Calculated properties

monoclinic Cu2Ag2SeO5 (P2_1, No. 4) by r2SCAN+rVV10 → maximum magnetic moment on an individual atom 0.58 μ_B, μ0M 0.00 T, energy gain of the FM state over the most stable alternative spin configuration -49 meV per magnetic atom
monoclinic Sc2CuO4 (P2/c, No. 13) by r2SCAN (remark: the magnetic order is undecided) → maximum magnetic moment on an individual atom 0.62 μ_B, μ0M 0.00 T, energy gain of the FM state over the most stable alternative spin configuration 0.0 meV per magnetic atom
monoclinic SnFe2Ge (P2_1, No. 4) by r2SCAN → maximum magnetic moment on an individual atom 2.62 μ_B, μ0M 0.00 T, modulus of the electron spin polarization P(EF) 0.00 %, energy gain of the FM state over the most stable alternative spin configuration -15 meV per magnetic atom
hexagonal AlMn2MoTi2C4 (P-6m2, No. 187) by r2SCAN → maximum magnetic moment on an individual atom 2.06 μ_B, μ0M 0.00 T, modulus of the electron spin polarization P(EF) 0.00 %, energy gain of the FM state over the most stable alternative spin configuration -24 meV per magnetic atom
cubic FeLa2S4 (Fd-3m, No. 227) by r2SCAN+rVV10 → maximum magnetic moment on an individual atom 3.42 μ_B, μ0M 0.00 T, energy gain of the FM state over the most stable alternative spin configuration -6 meV per magnetic atom
WMo2N3 (P-31m) by r2SCAN → maximum magnetic moment on an individual atom 1.09 μ_B, μ0M 0.00 T, modulus of the electron spin polarization P(EF) 0.00 %, energy gain of the FM state over the most stable alternative spin configuration -94 meV per magnetic atom
zinc blende MnSe (F-43m, No. 216) by r2SCAN+rVV10 → maximum magnetic moment on an individual atom 4.22 μ_B, μ0M 0.00 T, energy gain of the FM state over the most stable alternative spin configuration -148.8 meV per magnetic atom
MnFe2Co2 (R-3m) by r2SCAN → maximum magnetic moment on an individual atom 3.39 μ_B, μ0M 2.48 T, modulus of the electron spin polarization P(EF) 8 %, energy gain of the FM state over the most stable alternative spin configuration 182 meV per magnetic atom